Calculated properties

Within transition-state theory on rev-vdW-DF2//r2SCAN+rVV10, the reaction S-H* + AlMe3 → S-AlMe2* + CH4 (first ligand exchange) on SH/H-terminated Ge(100)-(2×1), one of each per dimer, with all SH groups on the same side of the dimer row (A = 1.28 nm² per surface cell) (remark: r2SCAN+rVV10 missed its lab check on barriers) is found to have a common logarithm of the rate constant in s⁻¹ for the adsorbed reactant to cross the barrier at 300 °C of 8.5 and a common logarithm of the rate constant in s⁻¹ for the adsorbed reactant to cross the barrier at 400 °C of 9.1.

The etch step (*O)SiF3 + HF(g) + NH3(g) → *OH + NH3(g) + SiF4(g) (HF breaking the last Si-O back bond, with NH3 as the proton's relay; once the site has reacted with 2 HF) on SiO2(101) (α-cristobalite) with a surface hydroxyl density of 4.9 nm⁻² in the form of single silanols (surface area of 1.63 nm² per cell) was studied in transition-state theory on r2SCAN+rVV10 (remark: this method missed its lab check on barriers; a higher saddle may lie on the way; a lower path may exist; the products lie above the transition state), where its lg(k/s⁻¹) at 25 °C, reactant already adsorbed equals -1.7, its lg(k/s⁻¹) at 250 °C, reactant already adsorbed equals 4.7 and its lg(k/s⁻¹) at 600 °C, reactant already adsorbed equals 8.1.

Within transition-state theory on HSE06-D3(BJ)//r2SCAN+rVV10 with a ωB97M-V cluster correction, the etch step (*Si)2(*SiH)Si(NH2) + HCl(g) → (*Si)2SiCl(NH2) + *SiH2 (HCl breaking the Si-Si dimer bond) on Si(100)-(2×1):H with one H per dimer atom (simulation cell of 1.18 nm²) (remark: r2SCAN+rVV10 missed its lab check on barriers; a higher saddle may lie on the way; a proton is already shared or passed in the adsorbed state) is found to have a log10 of the rate constant in s⁻¹ for passage from the adsorbed state through the TS at 25 °C of -10.9, a log10 of the rate constant in s⁻¹ for passage from the adsorbed state through the TS at 250 °C of -0.4 and a log10 of the rate constant in s⁻¹ for passage from the adsorbed state through the TS at 600 °C of 5.3.

Within transition-state theory on r2SCAN+rVV10, the reaction O-H* + TiF4 → O-TiF3* + HF (first ligand exchange) on hydroxylated α-Al2O3(0001) (15.3 bridging OH nm⁻²) (in-plane supercell area of 1.37 nm²) (remark: this method missed its lab check on barriers) is found to have a lg(k/s⁻¹) for passage over the barrier from the adsorbed state at 100 °C of 8.8, a lg(k/s⁻¹) for passage over the barrier from the adsorbed state at 200 °C of 9.6, a lg(k/s⁻¹) for passage over the barrier from the adsorbed state at 300 °C of 10.1 and a lg(k/s⁻¹) for passage over the barrier from the adsorbed state at 400 °C of 10.5.

The etch step (*N)SiF3 + HF(g) + H2O(g) → *NH + H2O(g) + SiF4(g) (HF breaking the last Si-N back bond, with H2O as the proton's relay; once the site has reacted with 2 HF) on amorphous Si3N4 with 4.3 NH2 and 4.3 NH per nm² (at the Si that starts bonded to F at 1.58, F at 1.58, F at 1.58 and N at 1.67 Å, whose 1.67 Å bond breaks, 1.16 nm² cell) was studied in transition-state theory on rev-vdW-DF2//r2SCAN+rVV10 (remark: r2SCAN+rVV10 missed its lab check on barriers; a proton is already shared or passed in the adsorbed state; its edge-sharing tetrahedra may be unusually reactive; one patch of a glass that a learned potential made; one site of one small amorphous model; the surface is metastable, as it has a lower form), where its log10 of the rate constant in s⁻¹ for passage from the adsorbed state through the TS at 25 °C equals -11.5, its log10 of the rate constant in s⁻¹ for passage from the adsorbed state through the TS at 250 °C equals -1.6 and its log10 of the rate constant in s⁻¹ for passage from the adsorbed state through the TS at 600 °C equals 3.6.